Calculated properties

## PtPdV6Si3Ge (Pm)
HSE results
remark: doubtful: it includes the strain energy of another functional's geometry
energy of mixing from PtPdV6Si4 and PtPdV6Ge4 in the Pm structure: 3.227 meV/atom